Computed values

polar orthorhombic (Pca21) HfO2 with N on 3.12% of the anion sites and F on 3.12% of the anion sites, stress-free, Hf32O60N2F2 cell, single domain, axis 1 the long one and 3 along the polarization as counted from fluorite | r2SCAN+rVV10 (remark: not checked against measurements) | elastic constant C11 412 GPa | elastic constant C22 418 GPa | elastic constant C33 417 GPa | elastic constant C23 139 GPa | elastic constant C13 120 GPa | elastic constant C12 157 GPa
the gas-phase dissociative electron attachment e⁻ + tBuBr → tBu⁻ + Br, parent molecule: tert-butyl bromide | r2SCAN-D4//ωB97X-D3(BJ) (remark: not checked against measurements) | thermochemical threshold energy at 0 K 3.00 eV
gaseous tantalum pentafluoride (TaF5), F atom (bonded to Ta; F-Ta 1.84 Å; one of 3 alike), isolated molecule | r2SCAN on r2SCAN+rVV10 geometries | Bader charge of F (ground state) -0.61 e | Bader charge of F (with the core hole, counting its charge) 0.09 e
gaseous NbH2⁻, quintet, anion of: niobium dihydride | B2GP-PLYP-D3(BJ)//ωB97X-D3(BJ) (remark: the triplet is spin-contaminated, so the true gap may differ much) | electronic energy of the triplet relative to the quintet 0.37 eV